{"compound": "CdMg3SSe3", "space_group": "R3m", "method": "LDA", "volume [Å³ per atom]": 25.0}
{"compound": "HfTi₄V₂N₇", "space_group": "R3m, no. 160", "method": "GFN1-xTB (tight binding)", "volume [Å³ per atom]": 8.8}